bare β-Si3N4(0001), etch step *NH2 + *NH → *N + NH3(g) (NH3 forming from NH2 and a neighbouring NH; once the site has reacted with 3 HCl), 1.50 nm² cell by HSE06-D3(BJ)//r2SCAN+rVV10 (remark: not checked against measurements; the initial surface may have a lower form; the surface is metastable, as it has a lower form) → ΔE_rxn including desorption of the products 1.79 eV, ΔE_rxn (to adsorbed products) -0.43 eV
amorphous SiO2 with 4.1×10¹⁴ OH/cm², reaction [C6H4N3]* + Mo(CO)6 → [C6H4N3]Mo(CO)5* + CO at a full inhibitor layer of benzotriazole (bound by benzotriazole + OH* → C6H4N3* + H2O; 2.1 per nm²), less one molecule per cell,, 1.45 nm² supercell by rev-vdW-DF2//r2SCAN+rVV10 (remark: not checked against measurements; one patch of a glass that a learned potential made; the reference layer relaxed to a lower form; the slab has a lower form) → reaction energy to the adsorbed products, relative to the separated reactants 0.36 eV, energy of the separated products relative to the separated reactants 0.55 eV